First-principles data

According to r2SCAN, Co on a grain-boundary Al site in L12 Al3Sc (Σ11 symmetric tilt, plane (113), axis [1-10]) (most stable solute configuration, Γ = 1/1.11 atoms/nm²) has a shortest Co-Al distance from the solute of 2.60 Å, a shortest Co-Sc distance from the solute of 2.85 Å, a Bader charge of the Co solute of -1.05 e, a m_Hirshfeld of the Co solute of 1.52 Bohr magnetons and a Voronoi volume of the Co solute of 16.0 Å³.